Calculated properties

[r2SCAN meta-GGA] FeCoP (P-62m, #189), (11-21)-oriented surface: surface energy per unit area = 1.64 J m⁻²
[r2SCAN meta-GGA] ordered Hf0.5Zr0.5O2 (P21, #4), (201)-oriented surface: surface energy per unit area = 1.50 J m⁻²